First-principles data

## amorphous InGaZnO4, O atom (bonded to 2 In, 1 Ga and 1 Zn; 3.44 Å from the defect) at an O vacancy holding one H (charge +1; as H on metal; the missing O was bonded to 2 Ga and 1 Zn; nearest metals Ga at 1.9 Å, Zn at 2.4 Å, Ga at 2.9 Å, Ga at 3.0 Å and In at 3.5 Å)
HSE06 on r2SCAN geometries results
remark: such values missed their lab check; a learned potential made the glass
¹⁷O quadrupole coupling constant (C_Q): 3.31 MHz

## SiO2(101) (α-cristobalite, single SiOH: 4.9 nm⁻²), N atom (in C9H22N3, which has no bond to the surface; bonded to 3 C) of reacted N,N'-diisopropyl-N'',N''-dimethylguanidine (turned into C9H22N3 (with H from the slab, with no bond to the surface)), surface coverage 0.61 nm⁻²
r2SCAN ΔSCF on r2SCAN+rVV10 geometries results
remark: its lab check passed, but had no case like this; other products may be lower
BE(N 1s) relative to E_vac of the surface prior to adsorption (single-line experimental calibration): 406.06 eV

## Ru in P63/mmc, Ag_{Ru}
r2SCAN + defect scattering theory results
average residual resistivity per at.% over crystal directions, dilute limit: 4.64 μΩ cm per at.%
dilute-limit defect resistivity per at.% for current along a: 5.05 μΩ cm per at.%
Δρ0,c per at.% in the dilute limit: 3.83 μΩ cm per at.%